First-principles data

We ran HSE06-D3(BJ)//r2SCAN+rVV10 on the reaction Fe* + F* + HBr(g) → FeBr* + HF(g) at a top Fe atom (originally bonded to 5 F) on fivefold site on the (01-12) surface of FeF3 (1.33 nm² supercell) (remark: not checked against measurements; a state may be metastable) and found that its energy change on ligand uptake is -0.19 eV.
We ran rev-vdW-DF2//r2SCAN+rVV10 on the reaction Zr(py)* + pyridine(g) → Zr(py)2* (py = pyridine) at a top Zr atom (originally bonded to 6 F; already out on the surface, 6.4 Å from its lattice site) on fluorinated monoclinic ZrO2(-111), with 18.0 F per nm² (in a rebuilt form of the surface, 1.33 nm² cell) (remark: not checked against measurements; crowded by its periodic images; includes a rearrangement of the surface; the surface has many rebuilt forms, and lower ones may exist; the surface is metastable, as it has a lower form) and found that its energy change on ligand uptake is -1.59 eV.
When the reaction Sr(CO)* + CO(g) → Sr(CO)2* at a top Sr atom (originally bonded to 7 F) on SrF2 surface with (111) orientation (1.29 nm² supercell) is calculated with HSE06-D3(BJ)//r2SCAN+rVV10 (remark: not checked against measurements; a state may be metastable), the energy change on ligand uptake is 1.66 eV.
When the reaction GaCl3* + NMe3(g) → GaCl3(NMe3)* at a top Ga atom (originally bonded to 3 O) on clean (010) facet of β-Ga2O3 (1.37 nm² supercell) is calculated with r2SCAN+rVV10 (remark: not checked against measurements; a state may be metastable; the surface is metastable, as it has a lower form), the energy change on ligand uptake is -0.89 eV.